Simulation summary

Crystal  System  Theory  Ru 3d5/2 core-level binding energy relative to E_F (calibrated against one experimental peak) [eV]  ΔE_B(Ru 3d5/2) relative to the substrate line [eV]
Ru(0001), with a quarter layer of O in hcp hollows (2×2)  surface Ru atom (bonded to 9 Ru, and to N of the adsorbate; 1.2 Å below the adsorbate-free surface's top heavy atom) beside intact adsorbed NH, coverage 0.99 per nm²  RPBE ΔSCF on r²SCAN+rVV10 geometries  279.75  -0.25